First-principles data

2H-silicon carbide (at 10 gigapascals) was studied in GW (G0W0@PBE), where its calculated lowest direct band-gap energy E_dir equals 5.064 eV. When SiC (3C, F-43m) at ambient pressure is measured, the smallest direct gap is 6.0 eV (298 K).